Calculated properties

Formula  System  Functional  Remark  Result
polar o-HfO2 with 6.25% of the cations replaced by Ti  Hf30Ti2O64 SQS supercell, one configuration, matched to the polar phase's (001) plane at +2% biaxial strain, own lowest-energy orientation  r2SCAN+rVV10  -  average effective coordination number of Ti 5.5; average length of bonds to Ti 1.989 Å; average effective coordination number of Hf 6.6; average length of bonds to Hf 2.134 Å; average effective coordination number of O 3.3; average length of bonds to O 2.123 Å
antipolar orthorhombic (Pbca) Hf0.5Zr0.5O2 with Ge on 6.25% of the cation sites and Ti on 6.25% of the cation sites  stress-free, one quasi-random Hf14Zr14Ge2Ti2O64 cell  r2SCAN+rVV10  -  average effective coordination number of Ti 6.0; average length of bonds to Ti 2.018 Å; average effective coordination number of O 3.3; average length of bonds to O 2.110 Å
8-formula-unit perovskite CaTiO3 cell containing 1 In and 1 Ta in place of Ti atoms  lowest-energy config. found, stress σ = 0, s.g. P1  r2SCAN+rVV10  not checked against measurements  effective CN of Ti atoms 5.8; largest Ti displacement magnitude u_max from ideal positions 0.12 Å; mean Ta–X distance (X = bonded atom) 1.974 Å; shortest Ta bond length 1.933 Å; effective CN of Ta atoms 6; largest Ta displacement magnitude u_max from ideal positions 0.01 Å
zb-Al0.67Sc0.33N:Ca,Ti with Ca on 8.33% and Ti on 8.33% of cation sites  zero pressure, one Al24Sc16Ti4Ca4N48 SQS  r2SCAN+rVV10  -  average effective coordination number of Ti 3.9; average length of bonds to Ti 1.927 Å; average effective coordination number of N 3.6; average length of bonds to N 1.970 Å